Computed values

[MS-PBEl] Pt5Ag in P4/mmm (remark: doubtful: it includes the strain energy of another functional's geometry): E_form = 0.02 eV per atom
[r²SCAN] ordered In0.25Al0.5Ga0.25P0.5Sb0.5 in P1: E_form = -0.38 eV per atom
[r²SCAN] Ni3PtAg2Cu2Al8 in Fmm2: E_form = -0.31 eV per atom
[r2SCAN+rVV10] Ag2CrBr6 in R-3: E_form = -0.85 eV per atom
[PET-MAD-S 1.6 (machine-learned potential)] HfPd4Zn5 in P4/mmm: E_form = -0.51 eV per atom
[r²SCAN] Ti8Nb in I4/mmm: E_form = 0.08 eV per atom
[LDA] Y2RuNi in P4/mmm (remark: doubtful: it includes the strain energy of another functional's geometry): E_form = -0.36 eV per atom
[HSE06] La3Rh2In2Ga in Amm2: E_form = -0.76 eV per atom
[MACE-MPA-0 (machine-learned potential)] Ag3Sn in Imm2: E_form = 0.01 eV per atom; vs lab value: Ag3Sn (Pmmn): formation enthalpy = -0.0435 eV/atom (298 K)
[r²SCAN] CoPtCu2 in I4/mmm: E_form = -0.03 eV per atom
[WC] NiTi in P31m (remark: doubtful: it includes the strain energy of another functional's geometry): E_form = -0.38 eV per atom; vs lab value: NiTi (CsCl type, Pm-3m): formation enthalpy = -15.9 kcal/mol (298 K)
[r²SCAN] Mo3RuGe4 in R3: E_form = -0.10 eV per atom
[HSE06] Ni2Cu2AlIn2 in Amm2 (remark: doubtful: it includes the strain energy of another functional's geometry): E_form = -0.16 eV per atom
[optB88-vdW] SnPt2STe5 in Cm (remark: doubtful: it includes the strain energy of another functional's geometry): E_form = -0.21 eV per atom
[HSE06] Cr2Rh3Zn in P4/mmm (remark: doubtful: it includes the strain energy of another functional's geometry): E_form = -0.24 eV per atom
[r2SCAN+D3(BJ)] ordered InP0.25As0.75 in R-3m: E_form = -0.15 eV per atom
[r²SCAN] ordered In0.5Ga0.5Te in I4/mcm (remark: doubtful: it includes the strain energy of another functional's geometry): E_form = -0.35 eV per atom
[PET-OMAD-S (machine-learned potential)] ordered Ga0.75Al0.25P0.625Sb0.375 in R3m: E_form = -0.23 eV per atom
[PBEsol] Y4HfRh5 in P4/mmm: E_form = -0.82 eV per atom
[r2SCAN+D3(BJ)] In2SeS in Pmn21, sheet, 1 layer: E_form = -0.66 eV per atom
[BLYP] Hf3TaSiC in Aem2 (remark: doubtful: it includes the strain energy of another functional's geometry): E_form = -0.31 eV per atom
[optB88-vdW] Sc2HfZn6 in P6/mmm (remark: doubtful: it includes the strain energy of another functional's geometry): E_form = -0.34 eV per atom
[HSE06] FeGeOSe in Pca2_1, isolated sheet, 1 layer (remark: not the ground state; doubtful: it includes the strain energy of another functional's geometry): E_form = -0.80 eV per atom
[PET-OMat-S (machine-learned potential)] V2CoNiSi2 in R-3m (remark: doubtful: it relaxed to a cell whose proportions differ from the given one's by over 8%): E_form = -0.11 eV per atom
[LDA] In4GaB3Sb8 in P3m1: E_form = 0.31 eV per atom
[PBEsol] Ba2ZnSn in P21/m: E_form = -0.45 eV per atom
[optB88-vdW] K2PbSSe in P2_1/m (remark: doubtful: it includes the strain energy of another functional's geometry): E_form = -1.08 eV per atom
[SevenNet-l3i5 (machine-learned potential)] zinc metastannate (ZnSnO3) in R32: E_form = -1.50 eV per atom
[r²SCAN] Ti3Co2Si3 in Cmcm: E_form = -0.75 eV per atom
[rev-vdW-DF2] ordered Zr0.5Ti0.5Se1.25S0.75 in Cm: E_form = -1.37 eV per atom
[PBEsol] K3Cl2I in P-3m1: E_form = -1.86 eV per atom
[PBEsol] Sr2NiCuP2 in P-6m2: E_form = -0.88 eV per atom